Simulation summary

bare Ru(10-10) surface, reaction MoCl5 → MoCl4* + Cl* at a full inhibitor layer of (dimethylamino)trimethylsilane (bound by SiMe3(NMe2) → SiC5H14N* + ½ H2; 2.2 per nm²), less one molecule per cell,, supercell area of 0.92 nm²
functional: r2SCAN+rVV10
remark: not checked against measurements; r2SCAN+rVV10's magnetism here may be an artefact
transition-state energy (relative to the separated reactants): -5.94 eV
activation barrier (from the adsorbed state): 0.42 eV
shift of the transition-state energy by the inhibitor (inhibited less uninhibited surface, each at its best site): 1.20 eV
reaction energy (from the separated reactants to the adsorbed products): -6.61 eV

amorphous MoO3 with an OH density of 4.1 nm⁻², as a model of native Mo oxide, reaction [C4H9S]* + Ru(tmm)(CO)3 → [C4H9S]Ru(tmm)(CO)2* + CO (Ru(tmm)(CO)3 = tricarbonyl(trimethylenemethane)ruthenium) at a full inhibitor layer of butanethiol (bound by BuSH + OH* → C4H9S* + H2O; 4.1 per nm²), less one molecule per cell,, 1.46 nm² supercell, gas pressure 10 Pa
functional: transition-state theory on rev-vdW-DF2//r2SCAN+rVV10
remark: not checked against measurements; from a constrained structure, not a true saddle; one patch of a glass that a learned potential made; with estimated vibrations
log10 of the rate constant of the reaction from the adsorbed state in s⁻¹ (250 °C): -5.4

θ-TaN(0001), with a full layer of NH in the places of the next N, reaction N-H* + MoO2Cl2 → N-MoO2Cl* + HCl, 0.89 nm² cell
functional: optB88-vdW//r2SCAN+rVV10
remark: not checked against measurements; a structure isn't fully relaxed; its electronic state is in doubt
reaction energy (from the separated reactants to the adsorbed products): -1.26 eV
reaction energy (from the separated reactants to the separated products): -0.91 eV
desorption energy of the gaseous product: 0.35 eV

amorphous Al2O3 with 7.2 OH per nm², reaction Ru(dmpd)2 → Ru(dmpd)* + dmpd* (Ru(dmpd)2 = bis(2,4-dimethylpentadienyl)ruthenium), 2.22 nm² cell
functional: optB88-vdW//r2SCAN+rVV10
remark: not checked against measurements; one patch of a glass that a learned potential made; other bonds change too; the slab has a lower form
reaction energy (from the separated reactants to the adsorbed products, with the surface annealed): 1.01 eV